PET-MAD-S 1.6 (machine-learned potential) gives orthorhombic AlIn<sub>2</sub>N<sub>2</sub>As (Imm2) a ΔE<sub>f</sub> of -0.39 eV/atom.